Simulation summary

We ran r2SCAN on VTi2B8 (C2/m) and found that its net magnetic moment is 0.00 μB/atom.

When NiCuP2O7 (C2) is calculated with r²SCAN+U, the net magnetic moment is 0.00 μB/atom.

When BeCdSi2As4 (I-4) is calculated with r²SCAN+rVV10, the net magnetic moment is 0.00 μB/atom.

We ran r2SCAN on Ga9Ge2BiAs6 (C2) and found that its net magnetic moment is 0.00 μB/atom.

When Zn2Ir2B (Immm) is calculated with r2SCAN, the net magnetic moment is 0.00 μB/atom.

We ran HSE06 on WMgNa4N4 (I222) and found that its net magnetic moment is 0.00 μB/atom.

When CuInSe2 (P4/m) is calculated with r²SCAN+rVV10, the net magnetic moment is 0.00 μB/atom.

We ran r2SCAN on VTi8B18 (P6/mmm) and found that its net magnetic moment is 0.00 μB/atom.

We ran r2SCAN on NbKN2 (P3121) and found that its net magnetic moment is 0.00 μB/atom.

When NiBiO3 (R3c) is calculated with r²SCAN+U, the net magnetic moment is 0.20 μB/atom.

We ran r²SCAN+rVV10 on Nb2MnK4Te8 (P-1) and found that its net magnetic moment is 0.00 μB/atom.

When HfPd5Tl2 (I4/mmm) is calculated with r2SCAN, the net magnetic moment is 0.00 μB/atom.

We ran r2SCAN on IrInBi12Y2O24 (R-3) and found that its net magnetic moment is 0.00 μB/atom.

When RbTa3O7(O2) (C2/m) is calculated with HSE06, the net magnetic moment is 0.00 μB/atom.

When Al13AgK2Te20 (P1) is calculated with r²SCAN+rVV10, the net magnetic moment is 0.00 μB/atom.

We ran r2SCAN on Ti6Sc3C8 (P-31m) (remark: the magnetic order is undecided) and found that its net magnetic moment is 0.05 μB/atom.

When ordered RbSe0.25S0.75 (P31m) is calculated with r²SCAN+rVV10, the net magnetic moment is 0.00 μB/atom.

When Al6Co8Y9Lu (Pm) is calculated with r2SCAN, the net magnetic moment is 0.01 μB/atom.

When Li2Ba4O10 (P21/c) is calculated with r2SCAN, the net magnetic moment is 0.00 μB/atom.

We ran r²SCAN+rVV10 on K2Na4Sr12O15 (I4/mmm) and found that its net magnetic moment is 0.00 μB/atom.

We ran r²SCAN+rVV10 on RhZn3Mg12Te16 (I-43m) and found that its net magnetic moment is 0.00 μB/atom.

When Cs3SbS4 (Pnma) is calculated with r2SCAN, the net magnetic moment is 0.00 μB/atom.

When ordered Sn0.75Ge0.25O2 (P-421m) is calculated with r2SCAN, the net magnetic moment is 0.00 μB/atom.

We ran r2SCAN on MoPt15S16 (I-4) and found that its net magnetic moment is 0.00 μB/atom.